Simulation summary

Ti2Ta5 intermetallic [I4/mmm, No. 139], (100) slab, film thickness 6.5 Å
functional: EAM (force field)
γ_surf: 2.09 J m-2

palladium germanide Pd3Ge [I4/mcm, No. 140]
functional: PBEsol
mean density of states in a window of roughly ±0.4 eV centred on E_F: 0.330 states/eV per atom

2H-NbSe2, point defect Bi(Se), 1 out of 36
functional: rVV10
substitution energy: 1.66 eV

sodium gold iodide NaAuI3 [C2/m, No. 12]
functional: r²SCAN
formation energy: -0.76 eV atom⁻¹

AlB2-type MoB2, point defect Li(Mo), 1 out of 18
functional: HSEsol
mean density of states in a window of roughly ±0.4 eV centred on E_F: 0.355 states/eV per atom

La2BiSn3O6Br3 [Cm]
functional: r²SCAN
remark: doubtful
electron effective mass m*: 0.96 m0

WO2Cl2 [Cc, No. 9]
functional: r²SCAN
remark: doubtful
harmonic mean of the directional hole effective masses: 2.322 m0

ZnAl3 [C2/m]
functional: PBEsol
smallest interatomic separation: 2.762 Å

rock-salt RbBr [Fm-3m], O substituting for Br, 1 in 16
functional: PBEsol
substitution energy: 3.21 eV

rubidium lanthanum selenide RbLaSe2 [R-3m, No. 166], (11-20) slab, film thickness 17.6 Å
functional: HSE06
E_vac − E_CBM: 2.02 eV

lanthanum bismuth sulfide La2BiS [R-3m, No. 166], point defect Ba(La), 1 out of 14
functional: r²SCAN
substitution energy: 0.35 eV

molybdenum vanadium tin sulfide Mo2VSnS8 [P3m1, No. 156], point defect Bi(Mo) (site 1 of 2), 1 out of 6
functional: HSE06
remark: doubtful: it includes the strain energy of another functional's geometry
substitution energy: 4.90 eV

CdI2-type HfTe2, point defect Y(Hf), 1 out of 9
functional: rev-vdW-DF2
remark: doubtful
substitution energy: -0.88 eV

nickel boride Ni2B [Pnma, No. 62], (001) slab, film thickness 6.2 Å
functional: LDA
E_vac − E_F: 5.15 eV

Hf4NiAl intermetallic [P4/mcc, No. 124], (101) slab, film thickness 6.1 Å
functional: HSE06
E_vac − E_F: 3.80 eV

strontium scandium titanium oxide SrSc2TiO6 [Pmn21, No. 31], point defect Na(Sr), 1 out of 4
functional: HSEsol
calculated largest E_g near the Fermi energy: 3.095 eV
calculated energy gap between occupied and unoccupied states: 1.729 eV
M_tot per cell: 1 μ_B
maximum site-projected spin moment: 0.724 μ_B

Li3AcBi2 [P-3m1]
functional: optPBE-vdW
remark: doubtful: it includes the strain energy of another functional's geometry
formation energy: -0.76 eV atom⁻¹

hexagonal SnPt, vanadium substitutional on Sn, 1 out of 16
functional: r2SCAN+rVV10
remark: doubtful: the run may have ended in a false, metastable or unconverged electronic or spin state
substitution energy: 1.28 eV

TaWMo2 [Immm], (010) surface, 4.5 Å film
functional: rMS-RPBEl
E_vac − E_F: 4.40 eV

Ta2TiC3 [P-3m1], Si substituting for C (site 4 of 4), 1 in 24
functional: r2SCAN+SOC
substitution energy: 4.15 eV

Ag [Fm-3m]
functional: WC
remark: doubtful
mean density of states in a window of roughly ±0.4 eV centred on E_F: 0.320 states/eV per atom

gadolinium indium oxide GdInO3 [Pnma, No. 62], (001) slab, film thickness 8.3 Å
functional: PBEsol
maximum site-projected spin moment: 6.858 μ_B

La2Cu2GeSn [P-6m2], (11-20) surface, 4.4 Å film
functional: PBEsol
remark: doubtful
mean density of states in a window of roughly ±0.2 eV centred on E_F: 0.368 states/eV per atom

barium oxide BaO3 [Aea2, No. 41], (010) slab, film thickness 14.3 Å
functional: r²SCAN
γ_surf: 0.41 J m-2